Simulation summary

Task: estimate the HSE06 on r2SCAN geometries result for an O atom (bonded to 1 In, 1 Ga and 1 Zn at 1.79 to 2.14 Å) in low-density amorphous InGaZnO4 (5.53 g/cm³) (defect-free, quenched sample 8) (remark: such values missed their lab check; a learned potential made the glass).
Answer: ¹⁷O quadrupole coupling constant (C_Q) 5.62 MHz